Simulation summary

With rev-vdW-DF2, we obtain for atomic S adsorbed on clean Mo(110) (adsorbate loading of 0.89 per nm²) (remark: the same calculation in r2SCAN+rVV10 missed its lab check) an adsorption energy (negative if bound) of -6.30 eV.